First-principles data

r²SCAN+rVV10 gives arsenic-substituted Al$_{0.67}$Sc$_{0.33}$N in the wurtzite structure at an anion-site concentration of 4.17% (zero stress, one Al$_{32}$Sc$_{16}$N$_{46}$As$_2$ special quasirandom structure (SQS), single-domain) a clamped-ion piezoelectric constant e33 of -0.54 C/m², an internal-strain part of the piezoelectric constant e33 of 2.57 C/m² and a clamped-ion elastic constant C33 of 369 GPa.

DD-r²SCAN predicts that Se on O's site in monoclinic ZrO2 in P21/c (in its lowest form at each charge) (remark: not checked against measurements) has a transition level above valence band (+2/0) of 2.64 eV, a pressure coefficient of the transition level's height above the valence band (+2/0) of -28 meV/GPa and a pressure coefficient of the transition level's depth below the conduction band (+2/0) of 30 meV/GPa.

scalar-relativistic LDA predicts that an isolated pair of neutral He and Ni atoms (lowest electronic state found, spin-unrestricted) (remark: unlike r2SCAN's) has a net number of unpaired spins (1.5 Å apart) of 0.00 and a net number of unpaired spins (1.6 Å apart) of 0.00.

HSE06 on r²SCAN geometries gives an O atom (bonded to 3 In and 1 Ga; 2.78 Å from the defect) at an O vacancy holding two H (charge +2; as one H on metal and a hydroxyl; the missing O was bonded to 2 In, 1 Ga and 1 Zn; nearest metals Zn at 2.0 Å, Ga at 2.1 Å, In at 2.5 Å, In at 2.9 Å and Ga at 3.2 Å) in amorphous mixed oxide of indium, gallium and zinc in the atomic proportions 1:2:1 (remark: such values missed their lab check; a learned potential made the glass) a quadrupole coupling C_Q of ¹⁷O of 2.06 MHz.